Simulation summary

AgF (silver fluoride) [P6$_{3}$/mmc], (10$\bar{1}$1) facet, a half layer of F termination above Ag by r2SCAN meta-GGA => mean tensile surface stress (τ$_{11}$ + τ$_{22}$)/2 0.3 N/m
ordered W$_{0.25}$Mo$_{0.75}$ [R$\bar{3}$m], (02$\bar{2}$1) facet, WMo$_{3}$ termination above WMo$_{3}$ by r2SCAN meta-GGA => mean tensile surface stress (τ$_{11}$ + τ$_{22}$)/2 3.2 N/m
Ba$_{2}$SiSe$_{4}$ [P2$_{1}$/m], (011) facet, Ba termination above 2 Se by r2SCAN+rVV10 => mean tensile surface stress (τ$_{11}$ + τ$_{22}$)/2 0.3 N/m
Sc$_{5}$BSe$_{4}$ [I4/m], (101) facet, a half layer of Sc termination above Se by r2SCAN meta-GGA => mean tensile surface stress (τ$_{11}$ + τ$_{22}$)/2 0.8 N/m
LaCrSe$_{3}$ (lanthanum chromium selenide) [Pnma], (101) facet, Se termination above La by r2SCAN meta-GGA => mean tensile surface stress (τ$_{11}$ + τ$_{22}$)/2 1.0 N/m
FeTe$_{2}$ (iron telluride) [Pa$\bar{3}$], (100) facet, a half layer of Fe termination above Te by r2SCAN meta-GGA => mean tensile surface stress (τ$_{11}$ + τ$_{22}$)/2 0.4 N/m
Sb [Pm$\bar{3}$m], (100) facet, Sb termination above Sb by r2SCAN+rVV10 => mean tensile surface stress (τ$_{11}$ + τ$_{22}$)/2 -0.3 N/m
tetragonal Heusler Rh$_{2}$CoSb, (001) facet, a half layer of CoSb termination above 2 Rh by r2SCAN meta-GGA => mean tensile surface stress (τ$_{11}$ + τ$_{22}$)/2 0.6 N/m
LaMnOSe2 [C2/m], (101) surface, ending in O over Se by r2SCAN meta-GGA => mean tensile surface stress (τ$_{11}$ + τ$_{22}$)/2 1.6 N/m
ordered Hf$_{0.8}$Zr$_{0.2}$N [I4/m], (100) facet, a half layer of ZrN termination above HfN by r2SCAN meta-GGA => mean tensile surface stress (τ$_{11}$ + τ$_{22}$)/2 2.6 N/m
D022 TaPd$_{3}$, (112) facet, TaPd$_{3}$ termination above TaPd$_{3}$ by r2SCAN meta-GGA => mean tensile surface stress (τ$_{11}$ + τ$_{22}$)/2 2.4 N/m
Ba$_{3}$Ge$_{5}$ (barium germanide) [Cmcm], (110) facet, Ge termination above Ba by r2SCAN meta-GGA => mean tensile surface stress (τ$_{11}$ + τ$_{22}$)/2 0.2 N/m
Ba4In6O13 [Iba2], (100) surface, ending in half a plane of O over O by r2SCAN meta-GGA => mean tensile surface stress (τ$_{11}$ + τ$_{22}$)/2 0.4 N/m
YbAg$_{2}$ intermetallic [I4/mmm], (110) facet, YbAg$_{2}$ termination above YbAg$_{2}$ by r2SCAN meta-GGA => mean tensile surface stress (τ$_{11}$ + τ$_{22}$)/2 0.7 N/m
Rb2ZnBr4 [Pnma], (001) surface, ending in Rb over 2 Br by r2SCAN+rVV10 => mean tensile surface stress (τ$_{11}$ + τ$_{22}$)/2 0.0 N/m
La$_{5}$Ni$_{2}$Al$_{3}$ intermetallic [Cmcm], (110) facet, La termination above La$_{2}$Al by r2SCAN meta-GGA => mean tensile surface stress (τ$_{11}$ + τ$_{22}$)/2 1.0 N/m